According to PBEsol, the (10-10) face of Ti2Ga in P63/mmc, hexagonal (11.6 Å thick film) has a ⟨d_NN⟩ of 2.595 Å, a geometric slab thickness excluding atomic radii of 10.39 Å and a shortest interatomic distance d_min of 2.555 Å.